Simulation summary

Crystal	Space group	Functional	Plasma frequency [eV]	Rms Fermi velocity [×10⁵ m/s]	Resistivity times mean free path [×10⁻¹⁶ Ω m²]	Lowest plasma frequency [eV]	Highest plasma frequency [eV]	Resistivity times mean free path along best axis [×10⁻¹⁶ Ω m²]
AlIr2B2	I4/mmm	DFT-r2SCAN	5.74	6.10	9.89	3.06	6.68	7.49
PtTi3C2	P63/mmc	DFT-r2SCAN	3.93	3.54	12.1	3.35	4.19	10.8
Al4NiCoSc2	Amm2	DFT-r2SCAN	3.87	3.84	13.8	3.19	4.51	10.9
Cr4V5	I4/mmm	DFT-r2SCAN	4.86	3.55	8.09	4.16	6.01	5.17
Au9Pd4Mg11	Cmmm	DFT-r2SCAN	5.53	8.28	14.2	5.12	6.24	11.1
Ga10NiLa3	Pmmm	DFT-r2SCAN	3.32	5.41	25.6	2.01	3.82	19.4
LaMg6Zn6	Immm	DFT-r2SCAN	4.76	7.97	18.7	3.74	5.95	12.7
Hf4SiC2	Cmcm	DFT-r2SCAN	3.50	4.70	19.4	2.84	4.26	13.2
Zn2Ga5	C2/c	DFT-r2SCAN	8.99	13.0	8.41	7.66	9.78	7.16
CuPtSrGe2	I-4m2	DFT-r2SCAN	5.36	6.79	12.4	5.25	5.58	12.0
Al2Pd13	P-1	DFT-r2SCAN	3.72	2.57	11.7	3.30	4.17	9.62
TiPdGe	Pnma	DFT-r2SCAN	0.82	2.10	160	0.72	0.92	129